DFT results

According to GGA-PBEsol, the (010) face of TlCdBr3 (thallium cadmium bromide) (Pnma) (slab thickness = 6.1 Å) has a specific surface energy of 0.2 J m-2.

At the HSE level, Zr6NiSi5 (zirconium nickel silicide) (Amm2) (pair arrangement: intermediate) (remark: doubtful: it includes the strain energy of another functional's geometry) shows a pair binding energy (negative = bound) of 0.616 eV.

At the r²SCAN level, the neutral Al vacancy (next to 6 Ni) in Hf-Ni-Cu-Al compound Hf2Ni3CuAl2 (P3m1) (vs. pure elements, 32 atoms/cell) shows a formation energy of 3.6 eV.

According to DFT-LDA, the (010) face of Se2TeZn3 (Cc) (slab thickness = 18.4 Å) has a calculated energy gap of 1.3 eV.

At the BEEF-vdW level, a substitutional Fe impurity at the Ru site (site 1 of 2) in Ca2Ru2O7 (calcium ruthenium oxide) (Imma) (1-in-8 replacement) (remark: doubtful) shows a density of states within about 0.4 eV of the Fermi energy of 0.519 states/eV per atom, a spin polarisation near the Fermi level of 8.20 %, a M_tot per cell of 0.792 Bohr magnetons and a maximum local spin moment of 2.276 Bohr magnetons.

According to HSE, the (100) surface of Ir3Co (Imm2) (4.0 Å film) has a density of states within about 0.2 eV of the Fermi energy of 0.463 states/eV per atom, a spin polarisation near the Fermi level of 10.55 % and a maximum local spin moment of 2.420 Bohr magnetons.

At the HLE17 level, the (010) face of HRbS (P21/m) (slab thickness = 20.2 Å) shows an E_vac − E_CBM of 1.7 eV.

According to DFT-LDA, a substitutional vanadium impurity at the Ti site (next to 3 C) in CGa2NTi4 (P-3m1) (1-in-16 replacement) has a density of states within about 0.4 eV of the Fermi energy of 0.413 states/eV per atom.